Within PBEsol, a neutral interstitial Li atom in cubic perovskite CsCaH3 (40-atom cell, from the pure elements) (remark: doubtful) is found to have a ΔEf of 0.93 eV. Within r2SCAN, Hf2TaNb3W2Si4 (Pm, no. 6) is found to have a DOS within ~0.4 eV of EF of 0.600 states/eV per atom, a Voigt–Reuss–Hill shear modulus of 112.0 GPa, a Young's modulus (Voigt–Reuss–Hill average) of 284.8 GPa, an enthalpy of mixing ΔH_mix from the Fmm2 end members HfTa2WSi2 and HfNb2WSi2 of -0.438 meV/atom, a ν (Hill average) of 0.271 and a vL (polycrystal) of 5.681 km s⁻¹. ZrAuAl2 (P4/mmm, no. 123) was studied in LDA (VWN), where its DOS within ~0.4 eV of EF equals 0.405 states/eV per atom. Within r2SCAN+SOC, the (10-10) surface of beta-SrCN2 (3.4 Å film) (remark: doubtful: it includes the strain energy of another functional's geometry) is found to have a γ_surf of 0.77 J m-2.